crystal & functional & imaginary frequency of the transition state (absolute value) [cm-1] & transition-state N-H bond length (bond being broken) [Å] & transition-state Te-N bond length (bond being broken) [Å] & transition-state N-H bond length (bond being formed) [Å] & transition-state Te-N bond length (bond being formed) [Å] \\
\hline
the gas-phase reaction Te(NEtMe)2 + NH3 → Te(NH2)(NEtMe) + HNEtMe & PBE0-D3(BJ) & 810 & 1.422 & 2.202 & 1.170 & 2.386 \\